First-principles data

CsCl-type iron monosilicide, Ge_Si, substituted fraction x = 1/16 by DFT-LDA → N(E) within ~0.4 eV of E_F 0.508 states/eV per atom
cubic K₃ReH₆ (Fm-3m, no. 225), Sr_K (6-fold site), substituted fraction x = 1/12 by r²SCAN → total spin magnetic moment of the cell 7 μB, largest local spin magnetic moment μ_spin 1.869 μB